1. orthorhombic strontium lead oxide Sr$_2$PbO$_4$ (No. 55): r²SCAN bulk elastic modulus 104 GPa
2. orthorhombic titanium ruthenium antimonide TiRuSb (No. 62): r²SCAN real part ε$_1$ of the complex permittivity for 633 nm light 10, ε″(633 nm) 25
3. monoclinic Y$_4$GeSbSe$_2$ (No. 10): r2SCAN+rVV10 plasma frequency 3.70 eV, rms Fermi velocity ⟨v_F²⟩^(1/2) 7.66 ×10⁵ m/s, bulk resistivity × electron mean free path 27.6 ×10⁻¹⁶ Ω m², lowest plasma frequency ω$_p$ 3.62 eV, largest principal plasma frequency 3.79 eV, ρ$_{0λ}$ along the best axis 26.4 ×10⁻¹⁶ Ω m²
4. Ca2AgAl (P4/mmm): r²SCAN main component V$_{zz}$ of the EFG tensor at Ca -0.51 ×10²¹ V/m², η$_Q$(Ca) 0.00, abs(C$_Q$) for Ca 0.504 MHz, highest Ca NQR frequency 0.108 MHz, main component V$_{zz}$ of the EFG tensor at Ag -1.18 ×10²¹ V/m², η$_Q$(Ag) 0.00
5. monoclinic sodium lithium barium chloride NaLiBa$_2$Cl$_6$ (No. 14): r2SCAN+rVV10 abs(C$_Q$) for Li 0.067 MHz, highest Li NQR frequency 0.037 MHz, main component V$_{zz}$ of the EFG tensor at Ba -4.05 ×10²¹ V/m², η$_Q$(Ba) 0.63, abs(C$_Q$) for Ba 23.1 MHz, highest Ba NQR frequency 12.3 MHz
6. Ba4LaSe5 (I4/mmm): r2SCAN+rVV10 mean atoms-in-molecules (AIM) basin volume for Ba 27.9 Å^3, mean atoms-in-molecules (AIM) basin volume for La 25.9 Å^3, mean atoms-in-molecules (AIM) basin volume for Se 40.8 Å^3
7. hexagonal Ti$_{10}$Ge$_3$As$_3$ (No. 189): r²SCAN worst-axis resistivity scaling figure of merit ρ$_0$ × λ 37.6 ×10⁻¹⁶ Ω m²
8. triclinic CuNi$_2$Ti$_3$(PO$_4$)$_6$ (No. 1): r2SCAN+U main component V$_{zz}$ of the EFG tensor at Cu 30.4 ×10²¹ V/m², η$_Q$(Cu) 0.08, abs(C$_Q$) for Cu 162 MHz, highest Cu NQR frequency 81.0 MHz